Compound & System & Method & Remark & Shortest B–Cu interatomic distance involving the solute [Å] & Shortest B–Ta interatomic distance involving the solute [Å] & Bader charge on the B solute atom [e] & Voronoi cell volume of the B solute [Å^3] \\
\hline
B at the Cu(111)/TaN(0001) coincidence interface with Ta-terminated WC-type TaN & most stable solute position, Γ = 1/0.66 atoms/nm², 4:3 interface supercell, twisted by 30°, TaN lattice strained -0.6% and -0.6% & r2SCAN & an idealized interface, with no sites tried inside the TaN & 2.03 & 2.39 & -0.81 & 9.6 \\